{"formula": "BiGa3S2Te4", "sg": "R3m", "xc": "rVV10", "remark": "without LO-TO splitting", "highest zone-center phonon frequency [cm⁻¹]": 226}
{"formula": "NaCrTiS4", "sg": "Cm", "case": "at 5 GPa", "xc": "PBEsol", "remark": "without LO-TO splitting", "highest zone-center phonon frequency [cm⁻¹]": 424}
{"formula": "BaCdTiSe4", "sg": "P4/nbm", "case": "on the lattice of BaZnTiSe4", "xc": "r2SCAN", "lowest optical phonon at the zone centre (negative if imaginary) [cm⁻¹]": 14.61, "mean electronic relative permittivity": 5.669, "long-wavelength refractive index (mean over directions)": 2.381, "birefringence (extraordinary less ordinary index)": -0.004}
{"formula": "ZrCuGa", "sg": "F-43m", "xc": "vdW-DF-cx", "formation energy [eV per atom]": -0.38}
{"formula": "In2BNSb2", "sg": "Cm", "xc": "r2SCAN", "mean distance from the Sb site to its first shell of neighbours [Å]": 2.405}
{"formula": "quicklime", "case": "-0.8% uniaxial strain along [110]", "xc": "PET-OMat-S (machine-learned potential)", "energy relative to the unstrained cell [meV/atom]": 0.522, "uniaxial stress, positive in tension [GPa]": -1.450}
{"formula": "Ca3Cd2Cu2As4", "sg": "P-3m1", "xc": "r2SCAN", "mean electron effective mass [electron masses]": 0.75}
{"formula": "Nb6WAl", "sg": "Pm-3", "xc": "PBEsol+DMFT", "largest lasting moment of a d shell in the paramagnet [μB]": 0.104, "largest instantaneous moment of a d shell [μB]": 1.736, "mass enhancement of the quasiparticles": 1.095}
{"formula": "VPb2I6", "sg": "C2/m", "xc": "LC-ωPBE", "net magnetic moment [μB per atom]": 0.33}
{"formula": "Hg4S3Te", "sg": "Amm2", "case": "on the lattice of Cd4S3Te", "xc": "Stillinger-Weber (force field)", "lowest optical phonon at the zone centre (negative if imaginary) [cm⁻¹]": 45.52}
{"formula": "HfSiC2", "sg": "Pmc21", "xc": "r2SCAN", "hole mass (harmonic mean over directions) [m_e]": 0.444}
{"formula": "InAlN2", "sg": "R-3m", "case": "at 2.5 GPa", "xc": "HSE06", "calculated smallest direct gap [eV]": 3.661, "experiment": "Al0.5In0.5N (alloy, wurtzite, P63mc): optical gap = 2.56 eV (film, sputtered on sapphire, degenerate n-type 10^20-10^21 cm-3, Burstein-Moss shifted)"}
{"formula": "AgMg2BO4", "sg": "I-42m", "xc": "PBEsol", "hole mass (harmonic mean over directions) [m_e]": 1.332, "shear modulus (Hill average) [GPa]": 53.88, "Young's modulus (Hill average) [GPa]": 143.7, "elastic constant C11 [GPa]": 230.9, "elastic constant C12 [GPa]": 117.6}
{"formula": "Sn3SiGe4", "sg": "Pmm2", "case": "at 1.5 GPa", "xc": "r2SCAN", "remark": "without LO-TO splitting", "highest zone-center phonon frequency [cm⁻¹]": 363}
{"formula": "BaAu2ZnIn", "sg": "F222", "xc": "r2SCAN", "volume [Å³ per atom]": 24.7}
{"formula": "Y3Au2In", "sg": "P4/mmm", "xc": "PBEsol", "bulk modulus [GPa]": 81}
{"formula": "MgHf2N", "sg": "C2/m", "xc": "PBEsol", "volume [Å³ per atom]": 16.9}
{"formula": "lead diselenide", "sg": "I4/mcm", "case": "+1.5% biaxial strain in the (001) plane", "xc": "r2SCAN", "energy relative to the unstrained cell [meV/atom]": 3.643, "mean in-plane stress, positive in tension [GPa]": 1.422}
{"formula": "Hf4GaC2Se", "sg": "P-6m2", "xc": "PET-OMAD-S (machine-learned potential)", "bulk modulus [GPa]": 145}
{"formula": "YCo4Ga", "sg": "F-43m", "xc": "SevenNet-0 (machine-learned potential)", "shear modulus (Hill average) [GPa]": 23.54, "Young's modulus (Hill average) [GPa]": 66.88, "elastic constant C11 [GPa]": 161.1, "elastic constant C12 [GPa]": 129.8, "elastic constant C44 [GPa]": 30.99, "Poisson's ratio (Hill average)": 0.420}
{"formula": "Rb2NaLiSe2", "sg": "P-4m2", "xc": "HSE06", "calculated band gap [eV]": 3.24}
{"formula": "HgBe2SSe2", "sg": "P3m1", "xc": "PBEsol", "remark": "without LO-TO splitting", "highest zone-center phonon frequency [cm⁻¹]": 594}
{"formula": "GaB2NSb2", "sg": "P3m1", "xc": "BLYP", "calculated band gap [eV]": 0.00}
{"formula": "Tl4H4TeSe3", "sg": "P1", "xc": "HSE06+D3", "volume [Å³ per atom]": 27.2}